First-principles data

## α-phase Ga₂O₃ (space group R-3c) with 3.12% of the Ga atoms replaced by Ce (1.3×10²¹ cm⁻³), periodically repeated neutral dopants, lattice constants fixed at the undoped r2SCAN values, no SOC
TASK on r2SCAN geometries results
remark: not checked against measurements; dopant states pin the Fermi level, so the carrier count is an estimate
mean energy of the second-lowest majority-spin Ce f level in the conduction band (above the valence band edge): 6.18 eV
bottom of the second-lowest majority-spin Ce f level in the conduction band (above the valence band edge): 6.01 eV
top of the second-lowest majority-spin Ce f level in the conduction band (above the valence band edge): 6.33 eV
filling of the second-lowest majority-spin Ce f level in the conduction band: 0.0 %
share on Ce of the second-lowest majority-spin Ce f level in the conduction band: 95 %